{"compound": "gas-phase protolysis Cu(iPr-amd) + (CH3)2NNH2 → Cu(CH3N(CH3)NH) + HiPr-amd", "system": "HiPr-amd: N,N'-diisopropylacetamidine, iPr-amd: N,N'-diisopropylacetamidinate", "method": "ωB97M-V//ωB97X-D3(BJ)", "remark": "this method missed its lab check on activation energies; the saddle lies below the separated products", "activation enthalpy at 298 K (from separated reactants, singlet path) [kJ/mol]": -81.4}
{"compound": "amorphous Ga-Zn-O with Ga:Zn = 1:2", "system": "O atom (bonded to 2 Ga and 1 Zn; 3.29 Å from the defect) at interstitial H (charge -1; as H on metal; nearest metals Zn at 1.6 Å, Zn at 2.0 Å, Zn at 2.7 Å, Zn at 2.9 Å and Zn at 3.0 Å)", "method": "r²SCAN", "remark": "not checked against measurements; a learned potential made the glass; usually not the lowest form at this charge; includes a lasting rearrangement of the glass; without the cell's charged background, about 0.2 eV higher per unit of positive charge; with the core hole its sign may differ", "initial-state O 1s binding-energy shift (relative to its element's mean in the defect-free film) [eV]": 0.47, "initial-state O 1s binding-energy shift (relative to the same atom without the defect) [eV]": 0.49}
{"compound": "Ga dangling bond (backed by two As and one O) with added Cl near the interface of Al2O3 on Ga-terminated GaAs(001)", "system": "GaAs side, 0.7 Å from interface 1, i.e. the upper (001) face of GaAs with cation termination meeting Al2O3", "method": "r²SCAN", "remark": "one site in one model; the site was built around H, so may be tight; a lower structure may be missing; the passivant also bonds to other atoms; not checked against measurements", "passivation reaction energy (negative if exothermic) exchanging atoms with Cl2 molecules (Fermi level at mid-gap of GaAs) [eV]": -2.00, "passivation reaction energy (negative if exothermic) from HCl, releasing 1/2 H2 (Fermi level at mid-gap of GaAs) [eV]": -1.03}
{"compound": "α-quartz silicon dioxide", "system": "Be substitutional on Si, charge -1, spin 1/2, about C1 symmetry, nucleus: O with 2 Si at 1.61 to 1.62 Å, 2.66 Å from the atom with the most spin", "method": "HSE06", "isotropic ¹⁷O hyperfine coupling a [MHz]": -7.76, "axial ¹⁷O hyperfine coupling b (A∥ = a + 2b) [MHz]": -2.02, "quadrupole coupling eQVzz/h of ¹⁷O [MHz]": -5.56, "field-gradient asymmetry η": 0.21, "net spin on the atom (in its Voronoi cell) [electrons]": 0.011, "net s spin on the atom (in its PAW sphere) [electrons]": 0.001}
{"compound": "bare AlN (10-10) substrate", "system": "surface N atom (bonded to 3 Al, and to Ru of the adsorbate; level with the adsorbate-free surface's top heavy atom; one of 2 alike) beside adsorbed RuCp2 (with a ligand detached from its metal), at a coverage of 1.08/nm²", "method": "r2SCAN on r2SCAN+rVV10 geometries", "remark": "partly dissociated, with a bond stretched by over 18%", "Bader charge of N (ground state) [e]": -2.17, "Bader charge of N (with the core hole, counting its charge) [e]": -1.67}
{"compound": "ordered Hf0.5Zr0.5O2", "space_group": "Pc", "system": "Ta substitutional on Hf neighboring an Y substitutional on Zr, polar orthorhombic phase, Hf and Zr in alternate (001) planes, charge +1, spin 1/2, about C1 symmetry, nucleus: Zr with 7 O at 1.98 to 2.32 Å, 3.1 Å from the atom with the most spin", "method": "HSE06", "remark": "a lower, rearranged state exists; the isotropic part is numerically unsure by about 3 MHz; the isotropic part lacks core polarization", "isotropic ⁹¹Zr hyperfine coupling a [MHz]": 3.13}
{"compound": "SiCl3CH2CHCH2(ads) → SiCl2CH2CHCH2(ads) + Cl(ads) on CoSi2(110) with mixed Co/Si termination", "method": "optB88-vdW//rev-vdW-DF2", "remark": "not checked against measurements", "reaction energy (each species adsorbed separately) [eV]": -0.90}
{"compound": "zircon-type hafnium orthosilicate", "system": "Y substitutional on Hf neighboring an O vacancy defect, most favourable atomic arrangement for each defect charge", "method": "DD-r2SCAN", "remark": "the pair may not be bound; not checked against measurements", "transition level above valence band (-1/-2) [eV]": 7.79, "pressure coefficient of the transition level's height above the valence band (-1/-2) [meV/GPa]": 14, "pressure coefficient of the transition level's depth below the conduction band (-1/-2) [meV/GPa]": 10}
{"compound": "periodically repeated stack of (100)-oriented TiO2 and HfO2 layers on a common anatase lattice", "system": "2 and 2 cation planes in turn, stress-free, space group Pmna", "method": "HSE06 on r2SCAN+rVV10 geometries", "remark": "not checked against measurements; functionals give different space groups", "theoretical band gap [eV]": 4.4}
{"compound": "cubic gallium antimonide", "space_group": "F-43m", "system": "Si on Sb's site at the Ga core of the 90° Shockley partial, Burgers vector 1/6⟨112⟩, line along ⟨110⟩, glide plane (111), core structure: glide set, with the double-period reconstruction, one defect per 17.3 Å of line", "method": "r²SCAN", "remark": "this method missed its lab check in Si; only the best place tried, as it's hardly bound or is repelled; includes the potential of a charged line, which depends on the cell", "binding energy to the dislocation (positive if they attract, charge -1) [eV]": -0.21}
{"compound": "W at the Rh/TaN coincidence phase boundary, (111) plane of Rh against the N-terminated (0001) plane of WC-type TaN", "system": "areal solute density 1/1.00 nm⁻², commensurate 16:13 surface cells, θ = 13.9°, ε(TaN) = 1.5%, 1.5%", "method": "GGA-PBEsol", "remark": "the same calculation in r2SCAN missed its lab check; an idealized interface, with no sites tried inside the TaN; the fracture surfaces are metastable", "Rice-Wang change in the work of separation per solute atom (negative if embrittling) (solute on the Rh fracture surface) [eV]": 0.00}
{"compound": "silyl-transfer reaction CuI + SiH2Cl2 → Cu(SiHCl2) + HI in the gas phase", "method": "transition-state theory with Eckart tunneling on ωB97M-V//ωB97X-D3(BJ)", "remark": "not checked against measurements", "log10 of the reaction probability per collision (100 °C, high-pressure limit)": -16.3, "log10 of the reaction probability per collision (200 °C, high-pressure limit)": -13.6, "log10 of the reaction probability per collision (300 °C, high-pressure limit)": -11.8, "log10 of the reaction probability per collision (400 °C, high-pressure limit)": -10.6}